DFT results

C10H14O4Pt [P-1], -0.8% biaxial strain in the (001) plane | r²SCAN+rVV10 | calculated band gap 2.54 eV
BaSrAgBi [F-43m] | DFT-LDA | calculated band gap 0.00 eV
ordered GaP0.375Sb0.625 [P3m1] | HSE06 hybrid DFT | calculated band gap 0.00 eV
CrMn2Pt [Fm-3m] | DFT-LDA (remark: doubtful) | calculated band gap 0.00 eV
Ba2Cu2Cd2Te5 [P1], P1 order with 59% unlike pairs | DFT (PBEsol) | calculated band gap 0.66 eV
Fe4MnPdPt4Ni2 [P4mm] | HSE12s | calculated band gap 0.00 eV
Hg4Cu3 [I4/mmm] | r2SCAN meta-GGA | calculated band gap 0.00 eV
beta-NaC2N3, on the lattice of AgC2N3 | HSE06 hybrid DFT | calculated band gap 5.44 eV